We ran r²SCAN on AgPt5La7 (Cmcm) and found that its electrons per atom (filled shells, La 5d) is 2.0, its band centre from the Fermi level (filled shells, La 5d) is -2.55 eV, its electrons per atom (filled shells, La 4f) is 0.2, its band centre from the Fermi level (filled shells, La 4f) is -2.57 eV, its electrons per atom (filled shells, Pt 5d) is 8.9 and its band centre from the Fermi level (filled shells, Pt 5d) is -3.68 eV. When InTl2P2S7 (C2/m) is calculated with r2SCAN+SOC, the r2SCAN gap with the coupling is 2.06 eV. When Ru2CeB2 (Fddd) is calculated with r²SCAN, the unscreened plasma energy of free electrons is 1.51 eV, the least unscreened plasma energy over polarisations is 1.18 eV, the sunlight absorbed by an opaque piece is 47 %, the daylight through a 10 nm film is 21 % and the mean interband ε2 from 800 to 2500 nm is 29. We ran r²SCAN on Al3PtY3Si2 (P-62m) and found that its field gradient Vzz (Si) is -3.80 ×10²¹ V/m² and its field gradient's asymmetry (Si) is 0.00. When In8MgSr2 (P4/mmm) is calculated with r²SCAN, the bulk modulus is 37 GPa. We ran r2SCAN+rVV10 on AuBa2P (R3m) and found that its formation energy is -0.99 eV per atom. When Ti2Bi2Sr2OF2 (I4/mmm) is calculated with r²SCAN, the largest spin moment within a sphere is 0.56 μB and the best other order less best altermagnet is -30 meV per magnetic atom. We ran r2SCAN+rVV10 on RuTlKCl6 (C2) and found that its net magnetic moment is 0.00 μB per atom. We ran r²SCAN on Zn11PtMg (C2/m) and found that its interband ε2 (3 eV) is 12 and its interband ε2 (5 eV) is 3.8. When PtRh3Ca2Ge4 (P-4m2) is calculated with r²SCAN, the nearest neighbours (Rh–Ge) is 2.44 Å, the nearest neighbours (Pt–Ge) is 2.51 Å and the nearest neighbours (Ca–Rh) is 3.19 Å. We ran r2SCAN+U shifted to the HSE06 gap on CrNaK2O4 (I-4) and found that its refractive index at long wavelengths is 1.72, its electronic permittivity is 2.94, its refractive index at 589 nm is 1.75, its birefringence at long wavelengths is 0.014, its birefringence at 589 nm is 0.008 and its onset of direct absorption at 1 per μm is 2.67 eV. We ran r²SCAN on Ru5Zr2GeSi2 (P4/mbm) and found that its bulk modulus is 223 GPa. When Sb2Te3 (Fdd2) is calculated with r2SCAN+rVV10, the states at Fermi level with spin-orbit coupling is 0.07 per eV per atom. When the Mössbauer signal from 155Gd nuclei in Ga3Ni2Gd (P6/mmm) is calculated with r²SCAN, the isomer shift against a source in SmPd3 (Gd) is 0.50 mm/s, the quadrupole coupling (Gd) is 5.59 mm/s, the field gradient Vzz (Gd) is 12.7 ×10²¹ V/m² and the field gradient's asymmetry (Gd) is 0.01. When YLaNa2S4 (P2/m) is calculated with r²SCAN, the mean electron effective mass is 0.67 electron masses. We ran HSE on HfSc2Se4 (C2/m) and found that its computed band gap with spin-orbit coupling is 0.00 eV. We ran r2SCAN+rVV10 on UAgTlTe3 (Cmcm) and found that its states at Fermi level with spin-orbit coupling is 0.39 per eV per atom. When C4H7O2N (P21) is calculated with r2SCAN+rVV10, the hole mass (at 8° from c) is 3.5 m_e, the hole mass (at 8° from the normal to the bc plane) is 8.4 m_e and the hole mass (along b) is 17 m_e. When Mo2O13P3 (P-1) is calculated with r2SCAN+U, the elastic constant (C44) is 29.0 GPa, the elastic constant (C55) is 31.9 GPa, the elastic constant (C66) is 14.4 GPa, the elastic constant (C14) is 15.5 GPa, the elastic constant (C15) is 7.1 GPa and the elastic constant (C16) is -0.1 GPa. When Tl5Ho3 (Cmcm) is calculated with r²SCAN, the colour CIELAB (L*) is 82, the colour CIELAB (a*) is 1, the colour CIELAB (b*) is 2 and the colour CIELAB (C*) is 2. When IrAsTe (P213) is calculated with r²SCAN, the bulk over shear modulus is 1.49, the longitudinal sound speed is 5.12 km/s, the transverse sound speed is 3.05 km/s, the mean sound speed is 3.38 km/s, the Debye temperature is 371 K and the minimum lattice thermal conductivity is 0.85 W/(m K). When Hg4SeS3 (Pmn21) is calculated with HSE06+SOC, the hole mass in the heaviest direction is 1.3 m_e, the hole density of states mass is 1.0 m_e and the effective density of valence states at 300 K is 2.6e+19 per cm³. We ran r²SCAN on PtRu4Y5 (P4/mmm) and found that its electrons per atom (filled shells, Y 4d) is 2.0, its band centre from the Fermi level (filled shells, Y 4d) is -1.93 eV, its electrons per atom (filled shells, Ru 4d) is 7.5, its band centre from the Fermi level (filled shells, Ru 4d) is -1.44 eV, its electrons per atom (filled shells, Pt 5d) is 9.0 and its band centre from the Fermi level (filled shells, Pt 5d) is -3.29 eV. When PtNiLi4O6 (C2) is calculated with HSE, the computed least direct gap is 2.45 eV and the computed band gap with spin-orbit coupling is 2.11 eV.